BiPt<sub>2</sub>Te<sub>3</sub> (P-3m1, trigonal)
functional: r2SCAN+rVV10
permittivity at 633 nm (ε1): -2.5
permittivity at 633 nm (ε2): 21

SrPd (Pnma, orthorhombic)
functional: r2SCAN meta-GGA
permittivity at 633 nm (ε1): -1.2
permittivity at 633 nm (ε2): 10